Computed values

Ge3Si3N8 (R-3m, rhombohedral) by DFT (PBEsol) => lattice constant a 5.650 Å, lattice constant c 13.92 Å
ZnSiN2 (R-3m, rhombohedral), (11-20) surface, 8.5 Å film by DFT-LDA (remark: doubtful: it includes the strain energy of another functional's geometry) => surface energy 2.8 J/m2
HfZrCN (R3m, rhombohedral) by DFT-LDA => density of states within about 0.4 eV of the Fermi level 0.235 states/eV per atom
B2 MgPd, (1 1 0) surface, 11.3 Å film by DFT (PBE) => work function 4.1 eV
Sn3GeSe8 (P2/m, monoclinic), 2D slab, 1 layer by HSE06@PBE => computed smallest direct gap 1.195 eV
InGa2P2As (Imm2, orthorhombic) by DFT (PBEsol) => computed band gap 0.7 eV
NaYAsBr (R3m), (11-20) surface, 12.4 Å film by DFT-LDA => ionization energy 4.4 eV
Sn, (111) thin film, about 8 Å thick, with Ge for the outermost Sn by r2SCAN meta-GGA => density of states within about 0.2 eV of the Fermi level 0.338 states/eV per atom
double perovskite MgLa2TiO6, (0 1 0) surface, 8.5 Å film by DFT-LDA => ionization energy 6.1 eV
ScGaAlN3 (I4mm), (110) surface, 8.6 Å film by CHGNet 0.3.0 (machine-learned potential) => surface energy 0.3 J/m2
InGa3Sb4 (P-43m, cubic) by DFT-LDA => bulk modulus 53 GPa
Sn3SiO8 (Cmmm, orthorhombic), neutral vacant O site (Va_O) (next to 3 Sn), 24-atom cell, from the pure elements by DFT-LDA => formation energy 4.4 eV
bulk Janus 3R-MoSSe, 2D slab, 1 layer by PBE+D3(BJ) (remark: doubtful) => electron affinity 4.3 eV
In2S2Se (C2, monoclinic), (1 0 0) surface, 4.9 Å film by r2SCAN+D3(BJ) (remark: doubtful: it includes the strain energy of another functional's geometry) => surface energy 0.5 J/m2
Sn3ZnO4 (I4mm) by PBEsol+D3 => computed smallest direct gap 1.826 eV
In3P2As (Imm2, orthorhombic), Si substituting for As (Si_As), 11.1% Si by HSE06 hybrid DFT (remark: doubtful) => net spin moment of the cell 1 μB
MnNiP (P-62m, hexagonal) by DFT (PBE) => density of states within about 0.4 eV of the Fermi level 0.609 states/eV per atom, spin polarisation near the Fermi level -49.38 %, largest spin moment on one atom 2.196 μB
chalcopyrite CdSnP2 (I-42d) by DFT (PBE) (remark: doubtful: the gap is so narrow that the bands may be inverted) => mean electron effective mass 0.03 m_e; vs measured: electron mass = 0.036 m_e (chalcopyrite, 300 K)
Bi2Te3, sheet by DFT (PBEsol) => ionization energy 5.5 eV
Cd2InGa3O8 (R-3m), neutral Cd-on-Ga antisite, 28-atom cell by DFT (PBE) => mean outward shift of the defect site's first shell of neighbours 0.173 Å, largest shift of a host atom 0.214 Å
Ba3LaAs2 (C2/m, monoclinic), Cd substituting for As (Cd_As), 1 in 10 by DFT (PBEsol) => density of states within about 0.4 eV of the Fermi level 0.899 states/eV per atom
HfZrSe3Te (Pm, monoclinic) by PBE+D3(BJ) => volume 26 Å³/atom
TaNbC2 (R-3m, rhombohedral), (11-20) surface, 7.9 Å film by DFT (PBEsol) => density of states within about 0.2 eV of the Fermi level 0.492 states/eV per atom
ZnSnAsP (Cc, monoclinic), (0 1 0) surface, 12.2 Å film by PET-MAD-S 1.6+D3(BJ) (machine-learned potential) => surface energy 0.9 J/m2